Calculated properties

pristine (0001) facet of β-phase Si<sub>3</sub>N<sub>4</sub>, Mo atom (in F4Mo; bonded to 4 F, and to N of the surface) of reacted MoF6 (split into F3Mo (on N) and 3 × F (on Si)), coverage 0.67 per nm²
functional: r²SCAN+rVV10
remark: the surface is metastable, as it has a lower form; other products may be lower
shortest Mo–F bond length: 1.82 Å
longest Mo-F bond distance: 2.33 Å
adsorbate–substrate bond distance d(Mo–N): 1.68 Å
height above the topmost non-hydrogen atom of the adsorbate-free surface: 1.9 Å

bare (111)-oriented aluminum surface, Mo atom (bonded to 6 F) of intact adsorbed MoF6, coverage 0.91 per nm²
functional: r²SCAN+rVV10
remark: at best metastable, as a reacted form is lower
shortest Mo–F bond length: 1.85 Å
longest Mo-F bond distance: 2.15 Å
height above the topmost non-hydrogen atom of the adsorbate-free surface: 3.4 Å

unfunctionalized (10-10) face of ZnO in the wurtzite structure, Mo atom (in F5Mo; bonded to 5 F, and to O of the surface) of reacted MoF6 (split into F5MoO (with O from the slab, on Zn) and F (on Zn)), coverage 0.75 per nm²
functional: r²SCAN+rVV10
remark: other products may be lower
shortest Mo–F bond length: 1.83 Å
longest Mo-F bond distance: 2.09 Å
adsorbate–substrate bond distance d(Mo–O): 1.66 Å
height above the topmost non-hydrogen atom of the adsorbate-free surface: 3.3 Å